MFM capacitor at V = 0 (film: Pca21 ZrO2 (001), both electrodes: Mo (110)), 8 cation planes thick, bcc Mo strained to fit the film, abrupt single-domain model, polarization counted from cubic fluorite, polarized from bottom to top, with one O moved from the film's outermost layer into the electrode at the bottom interface, one per 80 Å², neutral cell, planes counted from the interface that the polarization points away from by r2SCAN+rVV10 (remark: not checked against measurements) -> layer-resolved defect-induced band shift vs. EF (cation layer 7) 0.00 eV, layer-resolved defect-induced band shift vs. EF (cation layer 8) -0.01 eV